DFT results

compound & space group & theory & remark & result & lab value \\
\hline
MnFe3Co & P4/mmm & DFT (r2SCAN) & the magnetic order is undecided & maximum local moment m_max 3.25 μB; net magnetization 2.26 T; unsigned degree of spin polarisation at E_F 4 %; energy gain of the FM state over the most stable alternative spin configuration 57 meV per magnetic atom & - \\
Ta2VPt & Ama2 & DFT (PBEsol) & - & E_form -0.41 eV atom⁻¹ & - \\
α-LiAlO2 & R-3m & PBE0 & - & calculated E_g (direct) 9.33 eV; theoretical density 3.43 g/cm3; decomposition energy (negative if stable) -82 meV atom⁻¹ & density 3.4 g/cm³ (α, theoretical density) \\
NaBeP & Pnma & hybrid DFT (HSE06) & - & calculated bandgap energy 2.25 eV & - \\